Computed values

According to HSE06, Sb on Zn's site in ZnTe [F-43m] (net spin 1 μB at charge 0 and 0 μB at charge -1) has a transition level above valence band (0/-1) of 1.64 eV and a transition level below conduction band (0/-1) of 0.60 eV.
According to r²SCAN on r²SCAN+rVV10 geometries, intact adsorbed 1,3-dimethylimidazol-2-ylidene on clean Co(0001) surface (coverage 1.19 × 10¹⁴ cm⁻²) has a work function with the adsorbate of 2.86 eV.
According to r2SCAN, the 10 non-hydroxyl O atoms (those within 4 Å of the defect) at interstitial H (charge +1; as a hydroxyl; nearest metals In at 2.6 Å, In at 2.7 Å, In at 2.8 Å, In at 2.9 Å and In at 2.9 Å) in amorphous In2O3 (remark: not checked against measurements; a learned potential made the glass; without the cell's charged background, about 0.2 eV higher per unit of positive charge) has a mean initial-state O 1s binding-energy shift (relative to the same atoms without the defect) of 0.13 eV.
According to r2SCAN, Ge$_\text{Si}$-V$_\text{C}$ in 4H-silicon carbide (on a hexagonal Si lattice site and a quasi-cubic C lattice site, total spin moment 0 μB in the +2 charge state and 1 μB in the +1 charge state) (remark: such values missed their lab check) has an emission width at 0 K (electron capture at charge +2) of 0.32 eV and an emission width at 0 K (hole capture at charge +1) of 0.38 eV.
According to HSE06//r²SCAN+rVV10, the reaction HCl(g) → HCl(surface, split or whole) on hydroxylated (111) surface of bixbyite Y$_2$O$_3$ with 3.1 bridging OH groups per nm², following adsorption of 0.5 HCl per nm² (A = 1.94 nm² per surface cell) (remark: not checked against measurements) has a mean reaction energy (from zero up to this coverage) of -2.66 eV.
At the harmonic transition-state theory on RPBE//rev-vdW-DF2 level, the reaction Ru(CH3CH(CH2)CH3)Cl(CO)3* + H* → RuCl(CO)3* + CH3CH(CH3)CH3* on Al/Ru-terminated RuAl(110) (remark: a much lower path may exist) shows a log10 of the backward rate constant in s⁻¹ (300 °C, per site at unit coverages) of -2.5.
According to r²SCAN+rVV10 on rev-vdW-DF2 geometries, an ordered monolayer of the alkyne C14H26 (R-C≡CH → RCC* + ½ H2, R = dodecyl) on bare Ag(111) surface (coverage 5.56 molecules nm⁻², 2 per surface cell) (remark: this kind of calculation missed its lab check; such changes were mostly too negative) has a change in work function on coating of -1.67 eV.
At the r²SCAN+rVV10 level, one S atom interacting with a free-standing 1H-WSe$_2$ monolayer containing one V_Se on its top face (remark: r2SCAN+rVV10 missed the one such barrier measured; bonds of the sheet break open; the atom probably desorbs more easily than it passes) shows a barrier to pass through the sheet from where it lands (from above) of 7.20 eV and a barrier to pass through the sheet from where it lands (from below) of 2.39 eV.
According to HSE06-D3(BJ)//r²SCAN+rVV10, the etch step (*Ge)GeBr3 + HCl(g) → *GeH + GeBr3Cl(g) (HCl breaking the last Ge-Ge back bond; once the site has reacted with 2 Br2) on (2×1)-reconstructed Ge(100) surface with each dimer atom capped by a single Br (1.28 nm² slab model) (remark: includes the strain of a crowded layer; its k-points omit Γ, so the gap may be too wide; other bonds change too; the saddle covers only a later part of the step) has a calculated gap of the thin slab with its surface states (at the transition state) of 1.36 eV.
According to r²SCAN molecular dynamics, the recoil ejection of HfF from the surface of non-crystalline HfO$_2$ bearing 6.7 OH nm⁻², then with F in place of OH at 5.0 nm⁻² (26.71 eV recoil along the outward surface normal applied to HfF as a unit, bridging ligands included, 5 Hf-O and 1 F-Hf surface bonds, Hf 4.36 Å beneath the topmost atom, 1.19 nm² supercell, T = 0 K, single MD trajectory, fragment taken as the kicked atoms with any ligands carried along, less any that detached) (remark: may be off, as the trajectory didn't conserve energy well; a learned potential made the glass) has a force pulling the departing fragment back (at 241.3 fs) of 4.74 eV/Å, a force pulling the departing fragment back (at 280 fs) of -4.76 eV/Å, a force pulling the departing fragment back (at 322 fs) of -3.46 eV/Å, a force pulling the departing fragment back (at 364 fs) of 7.92 eV/Å and a force pulling the departing fragment back (at 410.5 fs) of 0.82 eV/Å.
According to PBEsol on HSE06 geometries, B on Si's site next to Mg on Si's site in beta-Si3N4 [P63/m] (charge 0, spin 1/2, about C1 symmetry, nucleus: Si with 4 N at 1.70 to 1.85 Å, 1.85 Å from the atom with the most spin) has a net spin on the atom (in its Voronoi cell) of 0.000 electrons.
According to HSE06-D3(BJ)//r²SCAN+rVV10, the reaction Hf* + F* + C2H6(g) → Hf(C2H5)* + HF(g) at a top Hf atom (originally bonded to 6 F; already out on the surface, 6.3 Å from its lattice site) on fluorinated monoclinic HfO2(-111), with 18.3 F per nm² (in a rebuilt form of the surface, 1.31 nm² cell) (remark: not checked against measurements; the surface has many rebuilt forms, and lower ones may exist; the surface is metastable, as it has a lower form) has a reaction energy of the ligand's uptake of 2.25 eV.